DFT results

With r2SCAN+U, we obtain for Sr16Mn8O29 [P1] a net magnetization of 0.0 Bohr magnetons per atom.
Calculations on Ta2Mo3Si [P6_3/mmc] with r2SCAN+rVV10 yield a net magnetization of 0.0 Bohr magnetons per atom.